DFT results

| Formula | Space group | Theory | Calculated band gap [eV] |
|---|---|---|---|
| ScPd₅Zn₄ intermetallic | P4/mmm | GGA-PBEsol | 0.00 |